Simulation summary

## tetragonal Au3V [P4/nmm, no. 129]
GGA-PBEsol results
DOS within ~0.2 eV of EF: 0.735 states/eV per atom

## cubic Nb3Sb [Pm-3n, no. 223], +2.4% isotropic strain within the (110) plane
r2SCAN meta-GGA results
DOS within ~0.2 eV of EF: 0.537 states/eV per atom
ΔE vs. the undeformed cell: 18.79 meV/atom
mean biaxial stress (tension positive): 6.598 GPa

## trigonal Ni2LaMgP2 [P-3m1, no. 164], -0.5% isotropic strain within the (11-20) plane
GGA-PBEsol results
DOS within ~0.2 eV of EF: 0.471 states/eV per atom
ΔE vs. the undeformed cell: 0.518 meV/atom
mean biaxial stress (tension positive): -1.129 GPa

## hexagonal Al4MgSr [P6/mmm, no. 191], with the lattice vectors of SrMgGa4
r2SCAN meta-GGA results
DOS within ~0.2 eV of EF: 0.433 states/eV per atom
unscreened plasma energy averaged over polarisation directions: 6.293 eV
intraband plasma frequency ωp (E ∥ ab): 6.985 eV
free-carrier plasma energy in the c direction: 4.609 eV
direction-averaged resistivity scaling figure of merit (ρ0λ): 11.43 10⁻¹⁶ Ω m²
resistivity–mean free path product in the basal plane: 9.698 10⁻¹⁶ Ω m²

## Mo2GaC [R3m]
r2SCAN meta-GGA results
DOS within ~0.2 eV of EF: 0.482 states/eV per atom
mean carrier speed at the Fermi energy: 4.822 10⁵ m/s
unscreened plasma energy averaged over polarisation directions: 5.070 eV
intraband plasma frequency ωp (E ∥ ab): 5.753 eV
free-carrier plasma energy in the c direction: 3.305 eV
direction-averaged resistivity scaling figure of merit (ρ0λ): 11.22 10⁻¹⁶ Ω m²

## orthorhombic MnLaSi2 [Cmcm, no. 63]
HSE06 hybrid DFT results
DOS within ~0.2 eV of EF: 0.219 states/eV per atom
spin polarization ratio near the Fermi energy: 0.32 %
maximum spin magnetic moment on a single atom: 4.133 μB
lab value: ordered moment 2.07 μB (TbFeSi2 type, for Mn, neutron diffraction)

## hexagonal VNiP2 [P6_3/mmc, no. 194]
HISS results
DOS within ~0.2 eV of EF: 0.277 states/eV per atom

## tetragonal W2V5Ta [I4/mmm, no. 139]
rMS-RPBEl results
DOS within ~0.2 eV of EF: 1.374 states/eV per atom

## trigonal VTi5C3 [P31m, no. 157]
DFT-LDA results
DOS within ~0.2 eV of EF: 1.066 states/eV per atom

## orthorhombic ZnAuPt2 [Pmm2, no. 25]
rMS-RPBEl results
DOS within ~0.2 eV of EF: 0.456 states/eV per atom
mean carrier speed at the Fermi energy: 5.766 10⁵ m/s

## trigonal Ti2SSeTe2 [P3m1, no. 156]
HSEsol results
DOS within ~0.2 eV of EF: 0.265 states/eV per atom

## rhombohedral Sc2TeS [R3m, no. 160]
r2SCAN meta-GGA results
DOS within ~0.2 eV of EF: 0.224 states/eV per atom
mean carrier speed at the Fermi energy: 2.818 10⁵ m/s

## trigonal Sn3SSe2Te3 [P3m1, no. 156]
LDA (VWN) results
DOS within ~0.2 eV of EF: 0.585 states/eV per atom

## tetragonal SnZn2AuCa [I4mm, no. 107]
r2SCAN meta-GGA results
DOS within ~0.2 eV of EF: 0.397 states/eV per atom

## BaAg2Si2 [I4/mmm], on the lattice of BaAg2Ge2
HSE12s+SOC results
DOS within ~0.2 eV of EF: 0.332 states/eV per atom

## Sn2GeSi [P3m1]
HSE06 hybrid DFT results
DOS within ~0.2 eV of EF: 0.146 states/eV per atom